Simulation summary

compound, space group, system, functional, remark, result
ordered Ba₀.₅Ca₀.₅N₂, C2, shear strain of +4.5% between the [001] and [010] directions, HSE06, -, density of states within about 0.2 eV of the Fermi level 0.321 states/eV per atom
CsTlTaCl6, P3m1, -1.5% biaxial strain in the (0001) plane, PBEsol, -, "density of states within about 0.2 eV of the Fermi level 0.957 states/eV per atom; energy relative to the unstrained cell 1.709 meV/atom; mean in-plane stress, positive in tension -0.672 GPa"
AuZn₂Pb, P4/mmm, -, PBEsol, -, density of states within about 0.2 eV of the Fermi level 0.365 states/eV per atom; mean Fermi velocity 10.38 10⁵ m/s; elastic constant C11 83.88 GPa; elastic constant C12 73.92 GPa; elastic constant C13 64.46 GPa; elastic constant C33 76.62 GPa
niobium disulfide (NbS₂), P6̄m2, at 1 GPa, LDA, -, density of states within about 0.2 eV of the Fermi level 0.902 states/eV per atom; mean Fermi velocity 2.469 10⁵ m/s
TaMoAsSb, Imm2, -, PBEsol, -, density of states within about 0.2 eV of the Fermi level 0.427 states/eV per atom; mean Fermi velocity 4.001 10⁵ m/s
Rb₂AgF₅, P4/mmm, [100] axis strained uniaxially by -1.5%, v2-sregTM, -, density of states within about 0.2 eV of the Fermi level 0.626 states/eV per atom
Sc4PbAsTe2, P2/m, -, r2SCAN, -, density of states within about 0.2 eV of the Fermi level 0.372 states/eV per atom; shear modulus (Hill average) 43.02 GPa; Young's modulus (Hill average) 107.0 GPa; Poisson's ratio (Hill average) 0.243; longitudinal speed of sound in a polycrystal 4.576 km/s; transverse speed of sound in a polycrystal 2.665 km/s
YNi₂Ge, P6₃/mmc, -, PBEsol, -, density of states within about 0.2 eV of the Fermi level 0.629 states/eV per atom
Cr₃B₄, Immm, [001] axis strained uniaxially by -2.4%, PBEsol, -, "density of states within about 0.2 eV of the Fermi level 0.668 states/eV per atom; energy relative to the unstrained cell 8.443 meV/atom; uniaxial stress, positive in tension -14.46 GPa"
Sc3BiO, Pm-3m, on the lattice of Sc3InO, r2SCAN, -, density of states within about 0.2 eV of the Fermi level 1.079 states/eV per atom; elastic constant C11 104.0 GPa; elastic constant C12 120.1 GPa; elastic constant C44 19.21 GPa
LaPd₅, F4̄3m, -, vdW-DF-cx, -, density of states within about 0.2 eV of the Fermi level 0.881 states/eV per atom
Co₂Mg₃, P3̄m1, using the Co₂In₃ cell parameters, HSE06, -, density of states within about 0.2 eV of the Fermi level 0.368 states/eV per atom; spin polarisation near the Fermi level -10.37 %; largest spin moment on one atom 1.818 μB
RhNi7, Fm-3m, -2.4% biaxial strain in the (001) plane, HSE06, -, density of states within about 0.2 eV of the Fermi level 0.340 states/eV per atom; spin polarisation near the Fermi level -29.57 %; largest spin moment on one atom 1.174 μB
Mn₂Ti₂CSi₂, I4/mmm, using the Mn₂Zr₂CSi₂ cell parameters, LDA, -, density of states within about 0.2 eV of the Fermi level 0.834 states/eV per atom; spin polarisation near the Fermi level -8.39 %; largest spin moment on one atom 1.014 μB
MoTlOF₂, P4/mmm, -, MS0, -, density of states within about 0.2 eV of the Fermi level 0.366 states/eV per atom; spin polarisation near the Fermi level -36.59 %
SrHg₂InBi, C2/m, -, PBEsol+D3(BJ), doubtful, density of states within about 0.2 eV of the Fermi level 0.241 states/eV per atom